First-principles data

| Formula | System | Theory | Remark | Result |
|---|---|---|---|---|
| amorphous InGaZnO₄ | In atom (neighbours O at 2.07, 2.16, 2.18, 2.20 and 2.52 Å; H at 1.86 Å; nearest metal Ga at 3.01 Å; 1.86 Å from the defect) at an O vacancy holding one H (charge -1; as H on metal; the missing O was bonded to 3 In; nearest metals In at 1.9 Å, In at 2.0 Å, In at 2.2 Å, Zn at 3.0 Å and In at 3.1 Å) | DFT-r2SCAN | such values missed their lab check, which had only other elements; a learned potential made the glass; it may ionize in a larger cell; metals trap two of the electrons, and in HSE06 such forms are almost never as stable as charge +1; the sign means little, as η is near 1 | quadrupole coupling C_Q of ¹¹⁵In -271 MHz; field-gradient asymmetry η 0.96 |
| amorphous In-Ga oxide (In:Ga = 1:1) | In atom (with a share of the trapped electrons; neighbours O at 2.09, 2.18, 2.24 and 2.36 Å; nearest metal In at 2.98 Å; 1.72 Å from the defect) at an O vacancy (charge 0; the missing O was bonded to 3 In; nearest metals In at 1.7 Å, In at 1.9 Å, In at 2.6 Å, Ga at 3.4 Å and Ga at 3.5 Å) | HSE06 on r2SCAN geometries | such values missed their lab check, which had only other elements; a learned potential made the glass | quadrupole coupling C_Q of ¹¹⁵In 314 MHz; field-gradient asymmetry η 0.40 |
| amorphous In-Ga-Zn-O (In:Ga:Zn = 2:1:1) | In atom (bonded to 5 O; 3.72 Å from the defect) at an O vacancy holding one H (charge +1; as H on metal; the missing O was bonded to 2 Ga and 1 Zn; nearest metals Ga at 1.8 Å, Zn at 1.9 Å, Ga at 2.6 Å, Ga at 2.7 Å and Ga at 3.7 Å) | HSE06 on r2SCAN geometries | such values missed their lab check, which had only other elements; a learned potential made the glass | quadrupole coupling C_Q of ¹¹⁵In 127 MHz |
| amorphous In-Ga-Zn oxide (In:Ga:Zn = 10:1:1) | In atom (bonded to 6 O; 3.39 Å from the defect) at interstitial H (charge +1; as a hydroxyl; nearest metals In at 2.5 Å, In at 2.7 Å, Ga at 2.7 Å, In at 2.8 Å and In at 2.9 Å) | LAK on r2SCAN geometries | such values missed their lab check, which had only other elements; a learned potential made the glass; includes a lasting rearrangement of the glass | quadrupole coupling C_Q of ¹¹⁵In -120 MHz |
| amorphous In2O3 | In atom (bonded to 5 O and 1 H; to 5 O without the defect; 2.00 Å from the defect) at interstitial H (charge -1; as H on metal; nearest metals In at 1.7 Å, In at 2.0 Å, In at 3.0 Å, In at 3.1 Å and In at 3.1 Å) | LAK on r2SCAN geometries | such values missed their lab check, which had only other elements; a learned potential made the glass; usually not the lowest form at this charge; includes a lasting rearrangement of the glass | quadrupole coupling C_Q of ¹¹⁵In 192 MHz |